Compound	Space group	Functional	Result
copper ultraphosphate	P-1, triclinic	r²SCAN	density-of-states mass of conduction electrons 14 m_e; effective density of states in the conduction band at 300 K 1.4e+21 cm^-3; spacing of the two lowest conduction bands in the spin channel of the CBM 0.00 eV; energy distance to the bottom of the conduction band of opposite spin 3.16 eV; valence-band density-of-states effective mass 12 m_e; NV (300 K) 1e+21 cm^-3
AgCoF3	R-3c, rhombohedral	r2SCAN+U shifted to the HSE06 gap	refractive index n (λ → ∞) 1.68; electronic dielectric constant 2.81; refractive index at 589 nm 1.70; Δn(λ → ∞) 0.001; birefringence value (Δn) at λ = 589 nm 0.001; Abbe coefficient 42
Mg5TeSe4	I-4m2	r2SCAN+rVV10	effective mass of electrons 0.24 m_e
Bi4CrS7	C2/m, monoclinic	HSE06	calculated VBM–CBM gap 0.8 eV
CuPtSbS2	Cmc2_1, orthorhombic	r²SCAN	optical dielectric constant (real part, 633 nm) 7.0; ε″(633 nm) 14
K6EuI8	Fm-3m, cubic	r2SCAN+rVV10	3p-projected electron count per K site in the occupied bands 6.0; occupied K 3p band centre relative to the VBM -15.22 eV; 5d-projected electron count per Eu site in the occupied bands 1.3; 4f-projected electron count per Eu site in the occupied bands 7.0; occupied Eu 4f band centre relative to the VBM -0.02 eV; 5p-projected electron count per I site in the occupied bands 5.6
TlHg2MnCl8	P-1, triclinic	r2SCAN+U+rVV10	minimum manganese–chlorine bond distance d_min 2.26 Å; minimum mercury–chlorine bond distance d_min 2.48 Å; minimum thallium–chlorine bond distance d_min 3.23 Å
AgAsO3	C2/c, monoclinic	r²SCAN	electron effective mass along a direction 29° from the reciprocal axis c* 0.33 m_e; b-axis electron effective mass 0.41 m_e; conduction-band effective mass at 6° from [10−1] 0.45 m_e
Sr3Ca5	R-3m	r²SCAN	resistivity–mean free path product along the worst axis 50.1 ×10⁻¹⁶ Ω m²; current spin polarization -15 %
V6C3N	R3, rhombohedral	r²SCAN	hyperbolic window width 0.00 eV; average interband ε₂ between 800 and 2500 nm 48
TlMnBrCl2	P4/mmm, tetragonal	HSE06	calculated VBM–CBM gap 4.6 eV
Zr2NbAl	Cmcm, orthorhombic	r²SCAN	mean Bader atomic volume of zirconium 17.4 Å^3; mean Bader atomic volume of niobium 22.9 Å^3; mean Bader atomic volume of aluminum 21.6 Å^3
YIrAl11	C2/m, monoclinic	r²SCAN	bulk modulus 103 GPa
iron tetraboride	P6_3/mmc, hexagonal	r²SCAN	g(EF) 0.27 per eV per atom
CsFePO4·6H2O	Imm2, orthorhombic	r2SCAN+U	mean Bader atomic volume of cesium 40.5 Å^3; mean Bader atomic volume of iron 9.7 Å^3; mean Bader atomic volume of hydrogen 1.6 Å^3; mean Bader atomic volume of phosphorus 2.8 Å^3; mean Bader atomic volume of oxygen 17.5 Å^3
NiGe(BO3)2	R-3, rhombohedral	r2SCAN+U	NV (300 K) 3.3e+20 cm^-3; separation of the two highest valence bands in the VBM spin channel 0.16 eV; absolute VBM↑–VBM↓ separation 0.13 eV
RbYbSb	P4/nmm	r2SCAN with spin–orbit coupling	r2SCAN band gap with spin-orbit coupling 0.00 eV
Hf4RhIr2	R-3m	r²SCAN	Vzz(Rh) -0.16 ×10²¹ V/m²; asymmetry parameter η of the Rh EFG tensor 0.00
Hg2MnTe3	P3m1, trigonal	r2SCAN+rVV10	hole eff. mass (ab plane) 0.38 m_e; hole effective mass along the c axis 2.1 m_e
LaCuSnS3	P2_1/m, monoclinic	r²SCAN	minimum copper–sulfur bond distance d_min 2.36 Å; minimum tin–sulfur bond distance d_min 2.58 Å; minimum lanthanum–sulfur bond distance d_min 2.92 Å
CoOs2F12	P-1, triclinic	r2SCAN+U+rVV10	Co spin moment magnitude (with SOC) 2.63 μ_B; Os spin moment magnitude (with SOC) 1.27 μ_B
Cr2MnSi6	C222, orthorhombic	r²SCAN	minimum chromium–silicon bond distance d_min 2.45 Å; minimum manganese–silicon bond distance d_min 2.46 Å; NN Si–Si separation 2.46 Å
Ba3Pt3In	C2/m	r²SCAN	resistivity–mean free path product along the worst axis 47.5 ×10⁻¹⁶ Ω m²
Sr3Ca4Sn3N2	Cmmm	r²SCAN	C11 99.5 GPa; C12 22.9 GPa; C13 28.9 GPa; C22 69.8 GPa; C23 23.7 GPa; C33 93.6 GPa